Ca4Ni19In5 (space group Pm) by PBE → maximum site-projected spin moment 0.330 Bohr magnetons
ordered CuSe₀.₅Te₀.₅, freestanding sheet by r2SCAN → density of electronic states g(E) within roughly 0.2 eV on either side of the Fermi level 0.530 states/eV per atom
Sn₃STe₂ (space group I4/mmm) by PET-MAD-S 1.6 (machine-learned potential) → stiffness matrix element C44 8.97 GPa
ZrS2, sheet by GFN1-xTB (tight binding) → computed smallest direct gap 1.125 eV
MgZnAsF (space group P3m1), at 6 GPa by SevenNet-0 (machine-learned potential) (remark: without LO-TO splitting) → highest phonon wavenumber at q = 0 (without LO–TO splitting) 307 cm⁻¹
GeSn₅ (space group P3m1), -1.5% uniaxial strain along [0001] by PET-OMAD-S (machine-learned potential) → strain energy 1.419 meV per atom, uniaxial stress σ (positive in tension) -0.928 GPa
Mg3InAlO6 (space group R3m) by RPBE → computed energy gap 2.86 eV
Nb2Mo (space group Fmmm) by PBEsol → min. optical phonon freq. at Γ (imag. as negative) 142.0 cm⁻¹